| Compound | Space group | Theory | Ba–neighbour distance averaged over the 13 closest atoms [Å] | Sr–neighbour distance averaged over the 13 closest atoms [Å] |
|---|---|---|---|---|
| BaSrCaB2O6 | Cm | r²SCAN | 2.924 | 2.878 |